First-principles data

strained cells' levels (r2SCAN, without spin-orbit coupling) run on Be2ZnTe3 [Cc, No. 9] finished: hole deformation potential Ξh = 2.1 eV
strained cells' levels (r2SCAN, without spin-orbit coupling) run on SiSe [Cmc21, No. 36], temperature: 600, bands: hse06, carriers: holes, doping: 19 finished: hole deformation potential Ξh = 1.6 eV
strained cells' levels (r2SCAN, without spin-orbit coupling) run on Nb8BaO14 [Pbam, No. 55] finished: hole deformation potential Ξh = 1.1 eV
strained cells' levels (r2SCAN, without spin-orbit coupling) run on PtSnSe [P213], temperature: 600, bands: hse06, carriers: holes, doping: 19 finished: hole deformation potential Ξh = 2.1 eV
strained cells' levels (r2SCAN, without spin-orbit coupling) run on ordered Bi2Te1.5Se1.5 [R3m, No. 160] finished: hole deformation potential Ξh = 5.4 eV
strained cells' levels (r2SCAN, without spin-orbit coupling) run on monoclinic BiSrO3, temperature: 300, bands: hse06, carriers: holes, doping: 19 finished: hole deformation potential Ξh = 2.9 eV
strained cells' levels (r2SCAN, without spin-orbit coupling) run on NbTl3Se4 [I-43m, No. 217] finished: hole deformation potential Ξh = 2.2 eV
strained cells' levels (r2SCAN, without spin-orbit coupling) run on Zn3LuN3 [P63/mmc, No. 194] finished: hole deformation potential Ξh = 2.9 eV